DFT results

HISS run on hexagonal BaPdO3 in #186, (11-20) face, 11.3 Å thick film finished: computed band gap = 3.7 eV
MACE-MPA-0 (machine-learned potential) run on tetragonal NpB6 in #123, neutral vacant neptunium site (Va(Np)), B-rich limit, 28-atom supercell finished: ΔE_f = 0.7 eV
r2SCAN+D3(BJ) run on Bi2IBr5 in P1 (remark: doubtful) finished: directionally averaged hole effective mass (harmonic mean) = 1.559 m₀
MACE-MPA-0 (machine-learned potential) run on monoclinic HfGe3O8 in #10, neutral vacant oxygen site (Va(O)) (site 1 of 4), 48-atom host supercell, chemical potentials taken from the elemental phases (remark: doubtful) finished: ΔE_f = 3.9 eV
LAK run on Sn2Si5C4Ge3 in P1, neutral Si vacancy (site 2 of 5), 28-atom cell finished: electronic density of states near the Fermi level (within about 0.4 eV) = 0.101 states/eV per atom
r2SCAN run on tetragonal Ti3CN2 in #129, (100) face, 9.0 Å thick film finished: E_surf = 3.3 J m-2
LDA run on tetragonal Pd2Au2Bi in #127, (100) face, 14.5 Å thick film finished: electronic density of states near the Fermi level (within about 0.2 eV) = 0.455 states/eV per atom
OFR2 run on cubic SrNi3O4 in #223 finished: electronic density of states near the Fermi level (within about 0.4 eV) = 0.412 states/eV per atom
EAM (force field) run on tetragonal Ti5CuAl4 in #123, (101) face, 11.1 Å thick film finished: E_surf = 1.3 J m-2
HISS run on B5As3Sb2 in C2, (100) surface, 7.8 Å film finished: conduction band minimum below the vacuum level = 5.0 eV
SOGGA run on tetragonal Mg2ScSn in #123 finished: electronic density of states near the Fermi level (within about 0.4 eV) = 0.399 states/eV per atom
PET-OMAD-S (machine-learned potential) run on orthorhombic Ta2NbP in #63 finished: K_0 = 198 GPa